According to HSE06, the V_O-Mg_Zr complex in monoclinic ZrO2 [P2_1/c, No. 14] (charge -1, spin 1/2, on the O site with 3 Zr at a mean 2.09 Å, about C1 symmetry, nucleus: O with 2 Zr at 2.00 to 2.03 Å and 1 Mg at 2.13 Å, 3.62 Å from the atom with the most spin) has a net p spin on the atom (in its PAW sphere) of 0.008 electrons.
According to HSE06, the O_i-Y_Al complex in corundum (Al2O3) (charge +2, spin 1, about C1 symmetry, nucleus: O with 1 O at 1.38 Å, 1 Al at 1.81 Å and 1 Y at 2.37 Å, part of the defect, 3.97 Å from the atom with the most spin) has a net p spin on the atom (in its PAW sphere) of 0.257 electrons.
At the HSE06 level, the Ti_Hf-Sc_Hf complex in m-HfO2 (charge 0, spin 1/2, about C1 symmetry, nucleus: O with 3 Hf at 2.05 to 2.20 Å, 2.6 Å from the atom with the most spin) (remark: a lower, rearranged state exists) shows a net p spin on the atom (in its PAW sphere) of 0.079 electrons.
According to HSE06, the Zr_Al-Y_Al complex in wurtzite AlN [P6_3mc, No. 186] (charge -1, spin 1, about Cs symmetry, nucleus: N with 2 Al at 1.80 Å, 1 Zr at 2.10 Å and 1 Y at 2.25 Å, 2.1 Å from the atom with the most spin) (remark: sensitive to the k-mesh) has a net p spin on the atom (in its PAW sphere) of 0.006 electrons.
According to HSE06, Rh on Ga's site in beta-Ga2O3 [C2/m] (charge +2, spin 1, on the Ga site with 6 O at a mean 2.00 Å, about Cs symmetry, nucleus: O with 1 Rh at 1.91 Å and 2 Ga at 1.91 to 2.05 Å, 1.91 Å from the atom with the most spin, mean of 2 alike) has a net p spin on the atom (in its PAW sphere) of 0.207 electrons.